Simulation summary

| crystal | case | method | remark | s contribution to the local spin moment in the PAW sphere [electrons] | atomic p spin population (PAW sphere) [electrons] | l = 2 spin population in the atom's PAW augmentation sphere [electrons] |
|---|---|---|---|---|---|---|
| a-InGaZnO4 | In atom (neighbours O at 2.08, 2.09, 2.10, 2.20 and 2.32 Å; nearest metal In at 3.10 Å; 2.28 Å from the defect) at an O vacancy (charge +1; the missing O was bonded to 1 In, 2 Ga and 1 Zn; nearest metals Ga at 1.8 Å, Zn at 2.1 Å, In at 2.3 Å, Ga at 2.3 Å and Ga at 3.4 Å) | HSE06 on r2SCAN geometries | a learned potential made the glass; it may ionize in a larger cell; this form is never the stable one in HSE06 | 0.017 | 0.009 | 0.006 |